Simulation summary

transition-state theory on optB88-vdW//r2SCAN+rVV10 predicts that the reaction O-[C3H9Si]* + HfCp(OMe)3 → O-Hf(C5H5)(OMe)2* + [C3H9Si]OMe (HfCp(OMe)3 = (cyclopentadienyl)trimethoxohafnium) at a full inhibitor layer of (dimethylamino)trimethylsilane (bound by SiMe3(NMe2) + H* → SiC3H9* + C2H7N; 2.5 per nm²) on amorphous HfO2 with 6.7 OH per nm² (1.19 nm² cell, gas at 10 Pa) (remark: not checked against measurements; from a constrained structure, not a true saddle; one patch of a glass that a learned potential made; the separated products may be too high; with estimated vibrations) has a log10 of the site-normalized net reaction rate in s⁻¹ at 150 °C, with competing channels neglected of -10.0, a log10 of the site-normalized net reaction rate in s⁻¹ at 250 °C, with competing channels neglected of -9.5 and a log10 of the site-normalized net reaction rate in s⁻¹ at 350 °C, with competing channels neglected of -9.1.
transition-state theory on rev-vdW-DF2//r2SCAN+rVV10 predicts that the reaction Mo(CO)6 → Mo(CO)5* + CO on TiN(111), with a full layer of NH in the places of the next N (0.93 nm² cell, gas at 10 Pa) (remark: this method missed its lab check on sticking probabilities; a lower path may exist) has a log10 of the site-normalized net reaction rate in s⁻¹ at 150 °C, with competing channels neglected of -10.6, a log10 of the site-normalized net reaction rate in s⁻¹ at 250 °C, with competing channels neglected of -8.4, a log10 of the site-normalized net reaction rate in s⁻¹ at 350 °C, with competing channels neglected of -6.8 and a log10 of the site-normalized net reaction rate in s⁻¹ at 450 °C, with competing channels neglected of -5.7.
transition-state theory on rev-vdW-DF2//r2SCAN+rVV10 gives the reaction NiCp2 → C10H9Ni* + H* (by C-H scission; NiCp2 = bis(cyclopentadienyl)nickel) at a full inhibitor layer of (dimethylamino)trimethylsilane (bound by SiMe3(NMe2) → SiC5H14N* + ½ H2; 1.9 per nm²) on bare Ru(0001) (1.57 nm² cell, gas at 10 Pa) (remark: not checked against measurements; assumes that the H is carried off; from a constrained structure, not a true saddle; the inhibitors move aside, over an unknown barrier; the top may be a constrained point on the way into the layer; with estimated vibrations) a log10 of the site-normalized net reaction rate in s⁻¹ at 150 °C, with competing channels neglected of -5.8, a log10 of the site-normalized net reaction rate in s⁻¹ at 250 °C, with competing channels neglected of -4.9 and a log10 of the site-normalized net reaction rate in s⁻¹ at 350 °C, with competing channels neglected of -4.2.
transition-state theory on optB88-vdW//r2SCAN+rVV10 gives the reaction Hf(OiPr)4 → C12H27HfO4* + H* (by C-H scission; Hf(OiPr)4 = tetraisopropoxohafnium) at a full inhibitor layer of acetic acid (bound by AcOH → C2H3O2* + ½ H2; 6.7 per nm²) on clean (111) facet of Cu (at a gas pressure of 10 Pa, in a 1.48 nm² simulation cell) (remark: not checked against measurements; a product has no bond to the surface, and might desorb; assumes that the H is carried off; the inhibitors move aside, over an unknown barrier; with estimated vibrations) a log10 of the site-normalized net reaction rate in s⁻¹ at 150 °C, with competing channels neglected of -24.5, a log10 of the site-normalized net reaction rate in s⁻¹ at 250 °C, with competing channels neglected of -20.5 and a log10 of the site-normalized net reaction rate in s⁻¹ at 350 °C, with competing channels neglected of -17.8.
transition-state theory on r2SCAN+rVV10 gives the reaction MoF6 → MoF5* + F* at a full inhibitor layer of (dimethylamino)trimethylsilane (bound by SiMe3(NMe2) → SiC5H14N* + ½ H2; 2.0 per nm²) on clean (110) facet of W (at a gas pressure of 10 Pa, in a 1.48 nm² simulation cell) (remark: not checked against measurements; an unconfirmed saddle; the inhibitors move aside, over an unknown barrier; with estimated vibrations) a log10 of the site-normalized net reaction rate in s⁻¹ at 250 °C, with competing channels neglected of 4.2, a log10 of the site-normalized net reaction rate in s⁻¹ at 400 °C, with competing channels neglected of 4.1 and a log10 of the site-normalized net reaction rate in s⁻¹ at 550 °C, with competing channels neglected of 4.1.
transition-state theory on r2SCAN+rVV10 gives the reaction [C8H17O3P]H* + Hf(NMe2)4 → [C8H17O3P]Hf(NMe2)3* + HNMe2 (Hf(NMe2)4 = tetrakis(dimethylamido)hafnium) at a full inhibitor layer of octylphosphonic acid (bound by OctPO3H2 + OH* → PC8H18O3* + H2O; 4.1 per nm²) on amorphous SiO2 with 4.1 OH per nm² (1.45 nm² cell, gas at 10 Pa) (remark: not checked against measurements; a product has no bond to the surface, and might desorb; one patch of a glass that a learned potential made; other bonds change too; the slab has a lower form; with estimated vibrations) a log10 of the site-normalized net reaction rate in s⁻¹ at 150 °C, with competing channels neglected of -19.1, a log10 of the site-normalized net reaction rate in s⁻¹ at 250 °C, with competing channels neglected of -16.5 and a log10 of the site-normalized net reaction rate in s⁻¹ at 350 °C, with competing channels neglected of -14.7.